Mg₆Zr₄As₅Se₅ (P3̄m1) by r2SCAN+rVV10 => mean atomic volume 20.4 A^3/atom
ScOI (C2/m) by r2SCAN+rVV10 => computed band gap 2.31 eV
PbBi₄Te₇ (P3̄m1) by optB86b-vdW => mean atomic volume 34.6 A^3/atom
Rb₂Hf(BO₃)₂ (R3̄m) by DFT-r2SCAN => calculated density 5.12 g/cm³, energy relative to competing phases -32 meV/atom, atomisation energy per atom 6.23 eV/atom
LiHgReO₄ (F4̄3m) by DFT-r2SCAN => computed min. direct gap 3.42 eV
NiCu₂ZnSb₂ (Pmm2) by DFT-r2SCAN => net magnetization 0.00 Bohr magnetons per atom
InRhI₆ (R3̄) by r2SCAN+rVV10 => computed band gap 0.54 eV
Cs₂Zn₃N₂S (P6̄2m) by DFT-r2SCAN => calculated density 4.22 g/cm³, energy relative to competing phases 261 meV/atom, atomisation energy per atom 2.51 eV/atom
Lu₂Co₁₇ (R3̄m), transition: Curie by PBE force theorem, mean field => Curie temperature TC in the mean-field approximation (force theorem) 1517 K
Rb3KNa2P2 (P-4m2) by DD-RSH-CAM with spin-orbit coupling => computed band gap 1.86 eV
K₂CrCl₆ (I4/mmm) by r2SCAN+U (remark: the magnetic order is undecided) => max. atomic moment 2.12 μ_B, spontaneous magnetization 0.00 T, magnitude of the spin polarization at the Fermi level 0.0 %, min(E_non-FM) − EFM -2 meV per magnetic atom
NaAlTe₂ (P4̄m2) by r2SCAN+rVV10 => net magnetization 0.00 Bohr magnetons per atom